Simulation summary

With PBE, we obtain for the sphalerite ZnTe (110) surface (6.5 Å film) a ⟨dNN⟩ of 2.629 angstrom, a z_max − z_min of the slab's atomic positions of 4.705 angstrom and a shortest interatomic contact of 2.614 angstrom.
Calculations on the (11-20) surface of MnFe2Co (space group P3m1) (6.1 Å film) with PBE (remark: doubtful: it includes the strain energy of another functional's geometry) yield a surface energy γ of 3.96 J/m².
Calculations on the (001) face of tetragonal magnesium tantalum oxide (MgTa2O6) (space group P4_2/mnm) (9.2 Å film) with PBEsol yield an electron affinity (EA) of 4.99 eV.
With PBE, we obtain for orthorhombic ordered Ba0.5Ca0.5ZrO3 (space group Imm2) a V/N of 14.2 Å3/atom.
Calculations on orthorhombic Cd3SeTe2 (space group Imm2) with PBE yield a V/N of 33.7 Å3/atom.
Calculations on P-site C (next to 3 Ga and 1 In) in CuPt-ordered In0.5Ga0.5P (space group R3m) (under +1.5% of biaxial strain in the (0001) plane ({111} on the underlying cubic axes), 1 in 14) with PBE yield a substitution energy of 3.54 eV.
With PBEsol, we obtain for the orthorhombic ordered In0.5Al0.5N (100) surface (space group Pmn2_1) (9.9 Å film) an electron affinity (EA) of 4.25 eV.
Calculations on Zn3STe2 (space group P3m1) with PBEsol yield an a of 4.127 angstrom and a unit cell dimension c of 10.09 angstrom.
Calculations on a neutral vacancy on the W sublattice in orthorhombic ordered Ta0.5Nb0.5WS4 (space group Imm2) (24-atom cell) with PBE+D3(BJ) yield an average nearest-neighbor outward relaxation at the defect site of 0.028 angstrom and a maximum atomic displacement in the host lattice of 0.432 angstrom.
With rev-vdW-DF2, we obtain for a sheet of TaWS3Se (space group C2/m) (2 layers) a mean density of states in a window of roughly ±0.2 eV centred on EF of 0.479 states/eV per atom.
With PBEsol, we obtain for hexagonal tantalum niobium nitride (TaNb2N3) (space group P-6m2) a mean density of states in a window of roughly ±0.4 eV centred on EF of 0.108 states/eV per atom.
With HSE06, we obtain for orthorhombic silver tantalum sulfide (AgTaS3) (space group Pnma) a computed maximum bandgap in the neighbourhood of the Fermi energy of 1.204 eV and a computed gap between the highest occupied and lowest unoccupied levels of 1.204 eV.